cubic perovskite GeI3Tl by r2SCAN -> conduction-band effective mass 0.06 m0
Si3Ge2Sn (Imm2), -0.5% biaxial strain in the (001) plane by HSE06@PBE -> computed VBM–CBM gap 0.81 eV